Simulation summary

Q: What does r2SCAN with semicore states give for an O atom (bonded to 4 Zn at 1.96 to 2.07 Å) in amorphous gallium-zinc oxide (1:5 Ga:Zn) (undefected host, quenched structure no. 4) (remark: such values missed their lab check; a learned potential made the glass)?
A: The electric quadrupole coupling constant C_Q of the O-17 nucleus is 1.76 MHz.